{"formula": "SnHgS", "sg": "P21/m, No. 11", "xc": "r2SCAN with spin–orbit coupling", "remark": "The undoped crystal's own electrons and holes change the coefficient by 10 μV/K or more up to 10²⁰ per cm³ at 300 K, up to 10²⁰ at 600 K and up to 10²⁰ at 900 K, and the second set's often at heavier doping and lower temperature too. Those values hang on the overlap, and on giving electrons and holes the same relaxation time. r2SCAN can close a real gap. HSE06 gives these bands no gap", "undoped carriers of each sign (300 K) [per cm³]": 5.6e+19, "undoped carriers of each sign (600 K) [per cm³]": 8e+19, "undoped carriers of each sign (900 K) [per cm³]": 1.2e+20}
{"formula": "AgRb2I3", "sg": "Pnma, No. 62", "xc": "r2SCAN+rVV10 and r2SCAN", "strongest infrared line [cm-1]": 87, "strongest infrared line's intensity [km/mol]": 47.1, "total infrared intensity [km/mol]": 230, "highest polar longitudinal frequency [cm-1]": 121}
{"formula": "Mn2TeS6", "sg": "C2/m, No. 12", "xc": "r2SCAN+rVV10", "mean phonon frequency [cm-1]": 220, "Debye temperature of the mean phonon frequency [K]": 423, "widest phonon gap [cm-1]": 0, "zero point energy [meV/atom]": 41.0, "isochoric specific heat at 298 K [J/(g K)]": 0.470}
{"formula": "Ti2PdBa4O10", "sg": "Cmce, No. 64", "xc": "DFT (r2SCAN)", "rms displacement along one axis at 298 K (Ba) [Å]": 0.089, "rms displacement along one axis at 298 K (Pd) [Å]": 0.063, "rms displacement along one axis at 298 K (Ti) [Å]": 0.068, "rms displacement along one axis at 298 K (O) [Å]": 0.097}
{"formula": "InBa2O3Br", "sg": "P4/nmm, No. 129", "xc": "DFT (r2SCAN)", "electron Frohlich coupling": 2.47, "electron polaron binding [meV]": 91, "electron polaron mass [m_e]": 0.60, "hole Frohlich coupling": 4.51, "hole polaron binding [meV]": 171, "mean longitudinal polar phonon [meV]": 36}
{"formula": "Cd2CaSb2", "sg": "P-3m1, No. 164", "xc": "r2SCAN and r2SCAN+rVV10", "electronic permittivity": 13.4, "ionic permittivity": 8.55, "refractive index": 3.66, "birefringence": 0.160, "reflectance below the gap": 0.326, "electronic polarisability [Å³ per formula unit]": 27.3}
{"formula": "Ca3Sr2P4", "sg": "P21/c, No. 14", "xc": "DFT (r2SCAN)", "energy of formation [eV per atom]": -1.3}
{"formula": "Ba3Te4O11", "sg": "P-1", "xc": "DFT (r2SCAN)", "mean on site force constant (Ba) [N/m]": 96, "mean on site force constant (Te) [N/m]": 491, "mean on site force constant (O) [N/m]": 188}